We ran r2SCAN meta-GGA on orthorhombic ordered Sn0.75Ge0.25O2 (Immm, No. 71) and found that its highest phonon frequency is 812 cm-1, its mean phonon frequency is 397 cm-1, its Debye temperature of the mean phonon frequency is 762 K, its widest phonon gap is 23 cm-1, its zero point energy is 73.9 meV/atom and its isochoric specific heat at 298 K is 0.391 J/(g K). We ran r2SCAN meta-GGA on Sr5V3O13 (P63/m) and found that its thermal expansion at 300 K (a) is 13.8 ppm/K, its thermal expansion at 300 K (b) is 13.8 ppm/K and its thermal expansion at 300 K (c) is 6.6 ppm/K. When trigonal HfMo2O8 (hafnium molybdate) (P-3m1, No. 164) is calculated with r2SCAN and r2SCAN+rVV10, the electronic permittivity is 3.75, the ionic permittivity is 6.94, the refractive index is 1.94, the birefringence is 0.142, the reflectance below the gap is 0.102 and the electronic polarisability is 19.3 Å³ per formula unit. We ran HSE06 + SOC on electrons in MgZnSe2 (P3m1) and found that its Seebeck coefficient at 600 K (doping 1e+18 per cm³) is -354 μV/K, its Seebeck coefficient at 600 K (doping 1e+19 per cm³) is -170 μV/K and its Seebeck coefficient at 600 K (doping 1e+20 per cm³) is -52 μV/K. We ran r2SCAN meta-GGA on monoclinic Al(SO4)F (C2/c, No. 15) and found that its isochoric specific heat at 298 K is 0.762 J/(g K). We ran HSE06 + SOC on mobile electrons in hexagonal Ca6AlN5 (P6_3/mcm, No. 193) and found that its Seebeck coefficient at 900 K (doping 1e+18 per cm³) is -519 μV/K, its Seebeck coefficient at 900 K (doping 1e+19 per cm³) is -323 μV/K and its Seebeck coefficient at 900 K (doping 1e+20 per cm³) is -147 μV/K. When CsPrZnTe3 (Cmcm) (at 300 K) is calculated with r2SCAN+rVV10, the median free path (heat carriers) is 12 nm, the median speed (heat carriers) is 1.3 km/s and the median lifetime (heat carriers) is 9.3 ps. We ran r2SCAN meta-GGA on tetragonal Sb2O2Se (I4/mmm, No. 139) (remark: has imaginary modes; may be too low, without LO-TO splitting) and found that its highest phonon frequency is 520 cm-1. We ran PBEsol on HSE06 bands + SOC on p-type carriers in ferroelectric lithium metatantalate (R3c, No. 161) and found that its highest phonon energy is 111 meV. We ran r2SCAN meta-GGA on monoclinic GdBiO4 (P2_1/c, No. 14) and found that its isochoric specific heat at 298 K is 0.280 J/(g K). We ran r2SCAN + SOC on mobile electrons in tetragonal Ga2SiTe (I-42d, No. 122) (remark: The undoped crystal's own electrons and holes change the coefficient by 10 μV/K or more up to 10¹⁸ per cm³ at 900 K, and the second set's often at heavier doping and lower temperature too. Those values hang on the gap, and on giving electrons and holes the same relaxation time. r2SCAN usually makes a gap too narrow. HSE06 gives these bands a gap of 1.28 eV) and found that its Seebeck coefficient at 600 K (doping 1e+18 per cm³) is -644 μV/K, its Seebeck coefficient at 600 K (doping 1e+19 per cm³) is -446 μV/K, its Seebeck coefficient at 600 K (doping 1e+20 per cm³) is -254 μV/K and its Seebeck coefficient at 600 K (doping 1e+21 per cm³) is -100 μV/K. We ran r2SCAN meta-GGA on Nb3Se4 (P63/m) (at 300 K) and found that its median free path (heat carriers) is 37 nm, its median speed (heat carriers) is 2.3 km/s and its median lifetime (heat carriers) is 16 ps. When orthorhombic Cs2Pt3NpS6 (Fmmm, No. 69) is calculated with r2SCAN+rVV10 (remark: has imaginary modes), the most imaginary phonon frequency is -51 cm-1 and the highest phonon frequency is 377 cm-1. When orthorhombic La2(SeO3)3 (lanthanum(III) selenite) (Pnma, No. 62) is calculated with r2SCAN meta-GGA, the vibrational free energy (50 K) is 62 meV/atom, the vibrational free energy (100 K) is 60 meV/atom, the vibrational free energy (200 K) is 47 meV/atom, the vibrational free energy (298 K) is 26 meV/atom, the vibrational free energy (600 K) is -74 meV/atom and the vibrational free energy (1000 K) is -262 meV/atom. We ran r2SCAN + SOC on monoclinic YSe2 (yttrium diselenide) (P2_1/c, No. 14) (remark: The undoped crystal's own electrons and holes change the coefficient by 10 μV/K or more up to 10¹⁹ per cm³ at 600 K and up to 10¹⁹ at 900 K, and the second set's often at heavier doping and lower temperature too. Those values hang on the gap, and on giving electrons and holes the same relaxation time. r2SCAN usually makes a gap too narrow. HSE06 gives these bands a gap of 0.54 eV) and found that its undoped Seebeck coefficient with scattering by density of states (300 K) is -227 μV/K, its undoped Seebeck coefficient with scattering by density of states (600 K) is -96 μV/K and its undoped Seebeck coefficient with scattering by density of states (900 K) is -31 μV/K. When monoclinic Y2Te3 (diyttrium tritelluride) (C2/m, No. 12) (temp. 600 K) is calculated with r2SCAN+rVV10, the frequency below which heat is carried in 100 nm grains (50%) is 40 cm-1 and the frequency below which heat is carried in 100 nm grains (90%) is 115 cm-1.